Computed values

crystal & space group & system & method & remark & result \\
\hline
La$_2$Pt$_3$AgSi$_4$ & P$\bar{4}$m2 & point defect Si$_{Pt}^{×}$ (5-fold site), simulation box of 40 atoms & MS1 & - & DOS near E$_F$ (about ±0.4 eV) 0.384 states/eV per atom \\
rutile VO$_2$ & - & point defect Si$_{O}$, x_Si = 25% & TM & - & DOS near E$_F$ (about ±0.4 eV) 0.485 states/eV per atom; spin polarization around the Fermi energy 32.65 %; net magnetic moment of the simulation cell (spin only) 1.922 μ_B; largest local spin magnetic moment μ$_{spin}$ 1.287 μ_B \\
SrCu$_2$SnSb$_2$ & P$\bar{3}$m1 & point defect P$_{Sb}$, 1 of 8 replaced & hybrid DFT (HSE06) & - & DOS near E$_F$ (about ±0.4 eV) 0.100 states/eV per atom \\
Au$_3$Zn$_{13}$ & Amm2 & point defect N$_{i}^{×}$, simulation box of 32 atoms & HSEsol & - & DOS near E$_F$ (about ±0.4 eV) 0.219 states/eV per atom \\
Ge5Si2C & Cmm2 & neutral Ge-on-C antisite, 32-atom cell & HSE12s & - & DOS near E$_F$ (about ±0.4 eV) 0.017 states/eV per atom \\
LaFeAl$_{11}$ & P$\bar{1}$ & - & WC & - & DOS near E$_F$ (about ±0.4 eV) 0.464 states/eV per atom \\
YOs2Si2 & I4/mmm & neutral Os interstitial, 25-atom cell & BEEF-vdW & - & DOS near E$_F$ (about ±0.4 eV) 0.527 states/eV per atom \\
Zr$_2$AuAl$_2$ & C2/m & point defect Pd$_{Au}$, x_Pd = 16.7% & DFT-PBEsol & - & DOS near E$_F$ (about ±0.4 eV) 0.654 states/eV per atom \\
Ti$_8$Ga$_4$CN$_3$ & P$\bar{3}$m1 & point defect Al$_{Ga}$ (site 1 of 2), x_Al = 25% & DFT (r2SCAN) & - & DOS near E$_F$ (about ±0.4 eV) 0.406 states/eV per atom \\
La$_2$FeIr$_3$P$_4$ & P$\bar{4}$m2 & point defect Ru$_{Fe}$, 1 of 4 replaced & vdW-DF3-opt2 & - & DOS near E$_F$ (about ±0.4 eV) 0.508 states/eV per atom \\
Mg2PtGaO6 & R3 & - & hybrid DFT (HSE06) & - & DOS near E$_F$ (about ±0.4 eV) 0.312 states/eV per atom \\
W3Mo4 & I4/mmm & - & r2SCAN+SOC & - & DOS near E$_F$ (about ±0.4 eV) 0.511 states/eV per atom \\
Mg2RhAl3 & P63/mmc & neutral Mg vacancy, 36-atom cell & MVS & - & DOS near E$_F$ (about ±0.4 eV) 0.390 states/eV per atom \\
SrAl & Cmcm & point defect Sn$_{Al}$ (4-fold site), 1 of 16 replaced & SCAN+rVV10 & - & DOS near E$_F$ (about ±0.4 eV) 0.703 states/eV per atom \\
Ti$_4$MoRu$_3$ & P4/mmm & point defect Nb$_{Ti}$ (next to 8 Ru), 1 of 16 replaced & hybrid DFT (HSE06) & - & DOS near E$_F$ (about ±0.4 eV) 0.425 states/eV per atom \\
NbVB & I4/mmm & point defect v$_{Nb}^{×}$, simulation box of 30 atoms & r2SCAN+SOC & - & DOS near E$_F$ (about ±0.4 eV) 0.482 states/eV per atom \\
B2 PdCu & Pm-3m & - & DFT-PBEsol & - & DOS near E$_F$ (about ±0.4 eV) 1.136 states/eV per atom \\
K2HfTiS4 & P2/m & - & MS0 & - & DOS near E$_F$ (about ±0.4 eV) 0.537 states/eV per atom \\
Mg$_{12}$InSn$_3$ & P4/mmm & point defect Sn$_{Mg}^{×}$ (site 3 of 5), simulation box of 32 atoms & hybrid DFT (HSE06) & - & DOS near E$_F$ (about ±0.4 eV) 0.314 states/eV per atom \\
Rb2IrClBr5 & I4mm & - & SCAN+rVV10 & - & DOS near E$_F$ (about ±0.4 eV) 0.595 states/eV per atom; spin polarization around the Fermi energy -42.34 %; largest local spin magnetic moment μ$_{spin}$ 0.594 μ_B \\
Mg$_4$YPt$_2$ & P4$_2$/mnm & point defect Mg$_{Y}^{×}$, simulation box of 28 atoms & r2SCAN+SOC & - & DOS near E$_F$ (about ±0.4 eV) 0.435 states/eV per atom \\
RhSb3S8 & R-3m & - & LAK & - & DOS near E$_F$ (about ±0.4 eV) 0.399 states/eV per atom \\
Mg4Pt5Al & P4/mmm & - & BEEF-vdW & - & DOS near E$_F$ (about ±0.4 eV) 0.250 states/eV per atom \\
Nb2Pd9In & P4/mmm & Cd substituting for Pd (site 4 of 4), 1 in 18 & DFT-PBEsol & - & DOS near E$_F$ (about ±0.4 eV) 0.793 states/eV per atom \\
Ta3Si5C8 & Pm & - & DFT (r2SCAN) & - & DOS near E$_F$ (about ±0.4 eV) 0.317 states/eV per atom \\
TiAl$_2$ & I4$_1$/amd & point defect Co$_{Ti}$, 1 of 8 replaced & DFT (LDA) & - & DOS near E$_F$ (about ±0.4 eV) 0.519 states/eV per atom; net magnetic moment of the simulation cell (spin only) 0.000 μ_B; largest local spin magnetic moment μ$_{spin}$ 0.000 μ_B \\
MgLaCu$_2$Si$_2$ & C2/m & - & hybrid DFT (HSE06) & - & DOS near E$_F$ (about ±0.4 eV) 0.298 states/eV per atom \\
CeLuGa2O6 & R32 & - & DFT-PBEsol & - & DOS near E$_F$ (about ±0.4 eV) 0.706 states/eV per atom; spin polarization around the Fermi energy 89.85 %; largest local spin magnetic moment μ$_{spin}$ 0.963 μ_B \\
Hf$_4$PtSe$_6$Te$_4$ & P3m1 & point defect Pt$_{Se}^{×}$ (site 4 of 6), simulation box of 45 atoms & r2SCAN+D3(BJ) & doubtful: the average over energy may be far from the value at the Fermi level itself, and can even change the other way & DOS near E$_F$ (about ±0.4 eV) 0.144 states/eV per atom \\
B8 AlP & - & point defect As$_{Al}$, 1 of 18 replaced & WC & - & DOS near E$_F$ (about ±0.4 eV) 0.182 states/eV per atom \\
AgGa7 & Fm-3m & - & DFT (r2SCAN) & doubtful & DOS near E$_F$ (about ±0.4 eV) 0.363 states/eV per atom \\
CaLa$_2$Pd$_3$ & P4/mmm & - & hybrid DFT (HSE06) & - & DOS near E$_F$ (about ±0.4 eV) 0.511 states/eV per atom \\